First-principles data

| formula | space group | system | method | remark | metastable transition level above valence band (0/-1) [eV] | metastable transition level below conduction band (0/-1) [eV] |
|---|---|---|---|---|---|---|
| Si2N2O | Cmc21 | B on Si's site next to interstitial H | HSE06 hybrid DFT | - | 5.94 | 0.67 |
| α-quartz SiO₂ | - | Kᵢ center | HSE06 hybrid DFT | the host may rearrange around K_i(-1) | 5.69 | 2.09 |